Computed values

[r2SCAN+SOC] HgBe₄SSe₄ in #44: volume per atom = 18.6 A^3/atom